First-principles data

[r²SCAN] La2ScAlO6 (space group #148): energy of formation = -3.71 eV/atom
[r²SCAN] Na3YbF6 (space group #148): energy of formation = -3.40 eV/atom
[PBE] BaSn2P2 (space group #166): energy of formation = -0.53 eV/atom
[r2SCAN+D4] PH3Cl2 (space group R3m): energy of formation = -0.46 eV/atom
[r²SCAN] CoPS (space group #31): energy of formation = -0.61 eV/atom
[r²SCAN] CaBe3O4 (space group #20): energy of formation = -2.95 eV/atom
[PBEsol] YPt2Si2 (space group #129): energy of formation = -1.16 eV/atom
[PBE] Rb3Mn2Ge2O8 (space group #1): energy of formation = -1.62 eV/atom
[r2SCAN+rVV10] Cs3Mo2Cl9 (space group #160): energy of formation = -1.83 eV/atom
[r²SCAN] Pd2IBrCl2 (space group #7): energy of formation = -0.49 eV/atom
[r²SCAN] LiLaS2 (space group R-3m): energy of formation = -2.08 eV/atom
[PBE] Sc2MgGa2 (space group #127): energy of formation = -0.51 eV/atom
[HSEsol] BaPb2WO6 (space group #148): energy of formation = -1.93 eV/atom
[r2SCAN+rVV10] Cs2O2 (space group Immm): energy of formation = -1.23 eV/atom; vs experiment: formation enthalpy -497.87 kJ/mol, or -1.29 eV/atom (298.15 K)
[r²SCAN] K2YGaTe4 (space group I-4): energy of formation = -1.08 eV/atom
[r²SCAN] Nb2Si (space group #140): energy of formation = -0.63 eV/atom
[r²SCAN] CsDyZnTe3 (space group Cmcm): energy of formation = -1.32 eV/atom
[r2SCAN+U] KFe2OF5 (space group #71): energy of formation = -2.55 eV/atom
[HSEsol] CuAlSi2As4 (space group I-4): energy of formation = -0.26 eV/atom
[PBE] MnWO4 (space group F-43m): energy of formation = -1.97 eV/atom; vs experiment: MnWO4 (monoclinic, P2/c): formation enthalpy -1305 kJ/mol, or -2.254 eV/atom (298 K)
[HSE06] Na4LiTlSe4 (space group #23): energy of formation = -0.99 eV/atom
[r2SCAN+D4] CuAuBr4 (space group #157): energy of formation = -0.21 eV/atom
[r²SCAN] CaFe2O4-type NaMn2O4: energy of formation = -2.09 eV/atom
[r²SCAN] Nb3V3O13 (space group #8): energy of formation = -2.77 eV/atom
[r²SCAN] Pa2W2O11 (space group #35): energy of formation = -2.94 eV/atom
[r2SCAN+rVV10] CaICl (space group #164): energy of formation = -2.29 eV/atom
[r2SCAN+rVV10] RbAuS2 (space group #127): energy of formation = -0.70 eV/atom
[r²SCAN] MnPb8O (space group Cm): energy of formation = -0.33 eV/atom
[r2SCAN+U] 12R-Ba4CeMn3O12: energy of formation = -2.80 eV/atom
[r2SCAN+rVV10] SrFeSi (space group #129): energy of formation = -0.27 eV/atom
[r2SCAN+rVV10] RbAu2As (space group #141): energy of formation = -0.29 eV/atom
[r²SCAN] beta-tridymite SiO2 (space group P63/mmc): energy of formation = -3.00 eV/atom; vs experiment: SiO2 (α-quartz): formation enthalpy -3.146 eV/atom (298 K, assessed for consistency with phase equilibria)